Simulation summary

Zr6C5O (C2/m) by DFT-r2SCAN => elastic shear modulus 173 GPa, Young's modulus 413 GPa
Sr3Ti3O8 (C2/m) by DFT-r2SCAN => elastic shear modulus 83 GPa, Young's modulus 211 GPa
Fe4GaAl3 (Pmmm) by DFT-r2SCAN => elastic shear modulus 80 GPa, Young's modulus 202 GPa
Ca3SiO5 (P63mc) by DFT-r2SCAN => elastic shear modulus 56 GPa, Young's modulus 142 GPa [measured: Ca3SiO5 (phase not stated): Young's modulus 135 GPa]